Calculated properties

r2SCAN run on α-lithium metaaluminate finished: total (electronic + ionic) dielectric constant = 11.0
r2SCAN run on MgBe2B2 (P-3m1) finished: crystal density = 2.02 g/cm^3, cohesive energy = 3.85 eV atom⁻¹, density of states at the Fermi level = 0.305 per eV per atom